Calculated properties

uncoated TiN(100) substrate, ordered monolayer of the carboxylic acid C13H23F3O2 (R-COOH → RCOO* + ½ H2, R = 12,12,12-trifluorododecyl), 3.74 molecules/nm², 1 per cell
functional: optB88-vdW on rev-vdW-DF2 geometries
remark: this kind of calculation missed its lab check; such changes were mostly too negative; noisy by about 0.05 eV
ΔWF upon coating: 1.02 eV

thermal ALD of TiSi2 on Si/Ti-terminated C54-TiSi2(131) (axes a < b < c) from TiI4, then SiH3Cl, doses: 10 Pa for 2 s then 100 Pa for 10 s, with 5 s purges
functional: a mean-field microkinetic model on r2SCAN+rVV10//rev-vdW-DF2 (worse than guessing on published processes)
remark: this model missed its lab check; some by-products' volatility is assumed; saturation is unsure, as dense layers rebuild the surface; no growth of TiSi2; that may be false, as this functional puts deposition too far uphill
net growth per cycle of silicon at a deposition temperature of 100 °C: 0.00 atoms/nm²
net growth per cycle of titanium at a deposition temperature of 100 °C: 0.00 atoms/nm²
net growth per cycle of silicon at a deposition temperature of 300 °C: 0.29 atoms/nm²
net growth per cycle of titanium at a deposition temperature of 300 °C: 0.15 atoms/nm²
net growth per cycle of silicon at a deposition temperature of 400 °C: 0.028 atoms/nm²
net growth per cycle of titanium at a deposition temperature of 400 °C: 0.014 atoms/nm²

amorphous phase of In-Ga-Zn-O with 1:3:2 cation stoichiometry, O atom (bonded to 1 In and 2 Ga; 3.63 Å from the defect) at interstitial H (charge -1; as H on metal; nearest metals Ga at 1.8 Å, In at 2.1 Å, Ga at 2.5 Å, Zn at 2.6 Å and Ga at 2.6 Å)
functional: HSE06 on r2SCAN geometries
remark: such values missed their lab check; a learned potential made the glass; usually not the lowest form at this charge
¹⁷O quadrupole coupling constant (C_Q): 5.16 MHz

heavily S-doped 4H-SiC (P6_3mc) with 2.78% substitution on the C sublattice (1.3×10²¹ cm⁻³), neutral dopants in a periodic supercell, hexagonal site with 4 Si neighbours, lattice fixed at the undoped host's r2SCAN values, site symmetry m, without spin-orbit coupling
functional: HSE06 on r2SCAN geometries
remark: not checked against measurements
calculated bandgap of the undoped material: 3.137 eV

amorphous In-Ga-Zn oxide (In:Ga:Zn = 1:2:1), Ga atom (neighbours O at 1.84, 1.89 and 2.14 Å; H at 1.99 Å; nearest metal Zn at 2.73 Å; 1.87 Å from the defect) with the most spin in its sphere at an O vacancy holding one H (charge 0; as H on metal; the missing O was bonded to 2 Ga and 1 Zn; nearest metals Ga at 1.7 Å, Ga at 1.9 Å, Zn at 2.6 Å, Ga at 3.0 Å and Ga at 3.2 Å)
functional: r²SCAN
remark: not checked against measurements; a learned potential made the glass; it may ionize in a larger cell; this method's Ga and In couplings were 30 to 70% too small in two measured radicals; the isotropic part lacks core polarization; this form is never the stable one in HSE06
⁶⁹Ga isotropic hyperfine coupling constant: 3468 MHz
⁶⁹Ga hyperfine tensor eigenvalue closest to zero: 3405 MHz
intermediate-magnitude principal value of the ⁶⁹Ga hyperfine tensor: 3408 MHz
largest-magnitude principal value of the ⁶⁹Ga hyperfine tensor: 3592 MHz

Si2=N• dangling bond near the Si3N4/polar GaN interfaces, 2.5 Å into amorphous Si3N4 from interface 2 (N face, (000-1), of GaN)
functional: TASK
remark: one site in one model; shallow levels aren't counted
energetically favoured charge state with E_F at the top of the GaN valence band: 1 e
stable defect charge state at E_F = E_C of GaN: -1 e

monoclinic zirconium oxide in P2_1/c, complex of La replacing Zr and La replacing Zr (La_Zr–La_Zr), charge -1, spin 1/2, about C1 symmetry, nucleus: Zr with 7 O at 2.05 to 2.27 Å, 2.18 Å from the atom with the most spin
functional: PBEsol on HSE06 geometries
remark: this charge is never the stable one; the isotropic part lacks core polarization
axial hyperfine parameter b of ⁹¹Zr (defined by A∥ = a + 2b): 0.47 MHz

zinc-blende SiGe in F-43m, complex of Sb replacing Si and P replacing Ge (Sb_Si–P_Ge), an ordered alloy, charge +1, spin 1/2, about C3v symmetry, nucleus: Si with 4 Ge at 2.40 Å, 5.83 Å from the atom with the most spin, mean of 3 alike
functional: HSE
Voronoi atomic spin population ρ: 0.013 electrons
l = 0 projected spin population in the atom's PAW sphere: 0.003 electrons
p-orbital spin population in the atom's PAW sphere: 0.004 electrons

the reaction SiH3N(C(CH3)(NCH(CH3)2))(CH(CH3)2)* → iPr-amd* + SiH3* on Co/Si-terminated CoSi2(110), iPr-amd: N,N'-diisopropylacetamidinate
functional: optB88-vdW//rev-vdW-DF2
remark: the same calculation in rev-vdW-DF2 missed its lab check; a lower, chelated state may have been missed; the path may rise further; it probably has a faster way to split; only an estimate, as no saddle converged
reaction barrier measured from the adsorbed reactant: 0.03 eV

4H-carborundum, Pt replacing Si (Pt_Si), 4H polytype, charge -2, spin 1, on the hexagonal site of Si, about C3v symmetry, nucleus: Si with 4 C at 1.82 to 1.91 Å, 3.1 Å from the atom with the most spin, mean of 3 alike
functional: HSE
remark: the ground state is unsure
Voronoi atomic spin population ρ: 0.006 electrons
l = 0 projected spin population in the atom's PAW sphere: -0.001 electrons
p-orbital spin population in the atom's PAW sphere: -0.001 electrons
d-projected spin magnetization within the atom's PAW sphere: 0.004 electrons

Ge(100)-(2×1), with one H on each dimer atom, reaction Ge-H* + AlMe2(OiPr) → Ge-Me* + AlHMe(OiPr) (ligand's swap with surface hydrogen), 1.28 nm² cell
functional: RPBE//r2SCAN+rVV10
remark: not checked against measurements
adsorption energy prior to reaction, negative for binding: 0.38 eV
overall reaction energy, from separated reactants to separated products: 0.19 eV
energy of reaction from isolated reactants to adsorbed products, before any product desorbs: 0.80 eV
E_des of the gaseous product: -0.62 eV

a-Ga-Zn-O (cation ratio Ga:Zn = 1:1), Ga atom (bonded to 5 O; 3.86 Å from the defect) at an O vacancy (charge +2; the missing O was bonded to 2 Ga and 1 Zn; nearest metals Zn at 1.8 Å, Ga at 2.0 Å, Ga at 2.4 Å, Ga at 3.0 Å and Zn at 3.2 Å)
functional: r²SCAN
remark: such values missed their lab check; a learned potential made the glass
⁷¹Ga C_Q: 17.8 MHz
EFG tensor asymmetry: 0.27